In2PAs in Cm, Fe substituting for In (site 1 of 8), 1 in 16 by BEEF-vdW (remark: doubtful: the moment doesn't fit the electron count, so bands are partly filled on this k-mesh) → total spin magnetic moment of the cell 4.664 μB, largest local spin magnetic moment μ_spin 3.315 μB
tetragonal SrTiO3 in I4/mcm, Ru substituting for Sr, 1 in 8 by PBEsol → total spin magnetic moment of the cell 4 μB, largest local spin magnetic moment μ_spin 2.811 μB
carlfriesite (CaTe3O8), phosphorus-for-oxygen substitution (site 2 of 4), 1 in 16 by LDA → total spin magnetic moment of the cell 0.993 μB, largest local spin magnetic moment μ_spin 0.287 μB
Li2YBiTe4 in P2/m, titanium-for-bismuth substitution, 1 in 4 by LDA → total spin magnetic moment of the cell 1 μB, largest local spin magnetic moment μ_spin 0.958 μB
CsLa2CuSe4 in Cmcm, Sb substituting for Se (next to 1 Cu), 1 in 16 by r2SCAN → total spin magnetic moment of the cell 1 μB, largest local spin magnetic moment μ_spin 0.226 μB
Co3CdN in Pm-3m, oxygen-for-nitrogen substitution, 1 in 7 by HSE06 (remark: doubtful: the cells may be in different spin or electronic states, so their differences needn't come from the stated change) → total spin magnetic moment of the cell 31.81 μB, largest local spin magnetic moment μ_spin 1.602 μB
In7Te10 in R32, iron-for-tellurium substitution (site 5 of 5), 1 in 20 by PBEsol → total spin magnetic moment of the cell 2 μB, largest local spin magnetic moment μ_spin 2.477 μB
CsCrTe2 in R3m, neutral tellurium vacancy (site 1 of 2), 28-atom cell by MVS → total spin magnetic moment of the cell 23 μB, largest local spin magnetic moment μ_spin 3.781 μB